Calculated properties

epsilon1-Cu3Ge [Pmmn], crystal structure from r2SCAN, cell edges a, c, b in order of increasing length / DFT (PBEsol) / ballistic-limit conductance per cross-sectional area, current crossing the (001) plane: 0.690 ×10¹⁵ S/m² / ballistic-limit conductance per cross-sectional area, current crossing the (100) plane: 0.817 ×10¹⁵ S/m² / ballistic-limit conductance per cross-sectional area, current crossing the (010) plane: 0.808 ×10¹⁵ S/m² / ballistic-limit conductance per cross-sectional area, current crossing the (110) plane: 0.838 ×10¹⁵ S/m² / ballistic-limit conductance per cross-sectional area, current crossing the (101) plane: 0.787 ×10¹⁵ S/m² / ballistic-limit conductance per cross-sectional area, current crossing the (011) plane: 0.739 ×10¹⁵ S/m²
Pd5SnP [P4/mmm], geometry optimized at the r²SCAN level / DFT (PBEsol) / ballistic-limit conductance per cross-sectional area, current crossing the (001) plane: 0.530 ×10¹⁵ S/m² / ballistic-limit conductance per cross-sectional area, current crossing the (100) plane: 0.464 ×10¹⁵ S/m² / ballistic-limit conductance per cross-sectional area, current crossing the (110) plane: 0.523 ×10¹⁵ S/m² / ballistic-limit conductance per cross-sectional area, current crossing the (101) plane: 0.496 ×10¹⁵ S/m² / ballistic-limit conductance per cross-sectional area, current crossing the (111) plane: 0.511 ×10¹⁵ S/m²